crystal  system  functional  result
second transition state of Hf-O bond rupture in the wet etching of HfO2 by aqueous HF2⁻ (cluster model Hf(OH)3-OHf(OH)3)  2 further explicit waters, etchant at 1 mol/L, a path on which the metal first binds the new group; at this point: H transfer  ωB97M-V/SMD//B3LYP-D4  Wiberg bond order between the central Hf and the leaving O 0.52; central Hf atomic charge (IAO) 1.73 e; intrinsic atomic orbital (IAO) charge of the departing oxygen -0.86 e
second transition state in the aqueous cleavage of the Hf-O bond of Hf(OH)3-OSi(OH)3 (a cluster model of a silicate of Hf) by HF with H3O⁺  3 further explicit waters, etchant at 1 mol/L, its parts already together, a path on which the metal first binds the new group; at this point: H transfer  ωB97M-V/SMD//B3LYP-D4  Wiberg bond order between the central Hf and the leaving O 0.41; central Hf atomic charge (IAO) 1.83 e; intrinsic atomic orbital (IAO) charge of the departing oxygen -0.92 e
fourth transition state in the aqueous cleavage of the Hf-O bond of HfF3-OSi(OH)3 (a cluster model of a silicate of Hf) by HF  3 further explicit waters, etchant at 1 mol/L, a path on which the metal first binds the new group; at this point: Hf-O breaks  ωB97M-V/SMD//B3LYP-D4  Wiberg bond order between the central Hf and the leaving O 0.13; central Hf atomic charge (IAO) 1.90 e; intrinsic atomic orbital (IAO) charge of the departing oxygen -0.90 e
third transition state in the aqueous cleavage of the Hf-O bond of HfF3-OSi(OH)3 (a cluster model of a silicate of Hf) by H3PO4  3 further explicit waters, etchant at 1 mol/L, a path on which the metal first binds the new group; at this point: H transfer  ωB97M-V/SMD//B3LYP-D4  Wiberg bond order between the central Hf and the leaving O 0.39; central Hf atomic charge (IAO) 1.88 e; intrinsic atomic orbital (IAO) charge of the departing oxygen -0.92 e
the second transition state in the aqueous cleavage of the Hf-O bond of Hf(OH)3-OHf(OH)3 (a cluster model of HfO2) by H3PO4  3 further explicit waters, etchant at 1 mol/L, a path on which the metal first binds the new group; at this point: Hf-O breaks  ωB97M-V/SMD//B3LYP-D4  Wiberg bond order between the central Hf and the leaving O 0.04; central Hf atomic charge (IAO) 1.83 e; intrinsic atomic orbital (IAO) charge of the departing oxygen -0.87 e
first transition state in the aqueous cleavage of the Hf-O bond of Hf(OH)3-OAl(OH)2(H2O) (a cluster model of doped or mixed HfO2) by HF  3 further explicit waters, etchant at 1 mol/L, a path on which the metal first binds the new group; at this point: Hf-F forms  ωB97M-V/SMD//B3LYP-D4  Wiberg bond order between the central Hf and the leaving O 0.45; central Hf atomic charge (IAO) 1.77 e; intrinsic atomic orbital (IAO) charge of the departing oxygen -0.87 e; Wiberg bond index of the forming Hf–F bond 0.11
the second intermediate in the aqueous cleavage of the Hf-O bond of Hf(OH)3-OTi(OH)3 (a cluster model of doped or mixed HfO2) by HF with H3O⁺  3 further explicit waters, etchant at 1 mol/L, its parts already together, a path on which the metal first binds the new group; at this point: with the bond whole and a new group other than water on the metal  ωB97M-V/SMD//B3LYP-D4  Wiberg bond order between the central Hf and the leaving O 0.42; central Hf atomic charge (IAO) 1.84 e; intrinsic atomic orbital (IAO) charge of the departing oxygen -0.80 e; WBI of the newly formed Hf–F bond 0.73
second transition state in the aqueous cleavage of the Hf-O bond of Hf(OH)3-OTi(OH)3 (a cluster model of doped or mixed HfO2) by H3PO4  3 further explicit waters, etchant at 1 mol/L, a path on which the metal first binds the new group; at this point: 2 H transfers  ωB97M-V/SMD//B3LYP-D4  Wiberg bond order between the central Hf and the leaving O 0.71; central Hf atomic charge (IAO) 1.74 e; intrinsic atomic orbital (IAO) charge of the departing oxygen -0.84 e